Computed values

compound & system & functional & stretched C-I bond length in the TS geometry (bond breaking) [Å] & magnitude of the imaginary frequency at the transition state in the rigid-slab approximation [cm-1] & q$_{Bader}$(ads) at the TS [e] & zero-point energy contribution to the forward activation barrier [eV] \\
\hline
CH$_3$CH$_2$I* → C$_2$H$_5$* + I* on Ir(111) precovered with 2.9 PF$_3$/nm² & 1.03 nm² cell & rev-vdW-DF2 & 2.88 & 125 & 0.26 & -0.08 \\
CH$_3$CH$_2$I* → C$_2$H$_5$* + I* on Mo(110) precovered with 10.7 CO/nm² & 1.12 nm² cell & rev-vdW-DF2 & 2.88 & 84 & 0.14 & -0.07 \\